In₂TeS in Pmn2₁, orthorhombic; rev-vdW-DF2; volume per atom 29 A^3/atom
Mo₃SnTe₈ in Pm, monoclinic; PBE+D3(BJ); volume per atom 25 A^3/atom
HfTa₂NbC₄ in P1̄, triclinic; DFT-PBEsol; volume per atom 11 A^3/atom
FeCoB₂ in Pmc2₁, orthorhombic; DFT-PBEsol; volume per atom 8 A^3/atom
PbMg₂I₃Br₃ in Pm, monoclinic; PET-OMat-S+D3(BJ) (machine-learned potential); volume per atom 33 A^3/atom
LaOBiTe2 in P4/nmm; DFT-PBEsol; volume per atom 28 A^3/atom
Ta₃WC₄ in Pm3̄m, cubic; DFT-PBEsol; volume per atom 11 A^3/atom
SnSiGe₂ in R3m, rhombohedral; DFT-PBEsol; volume per atom 25 A^3/atom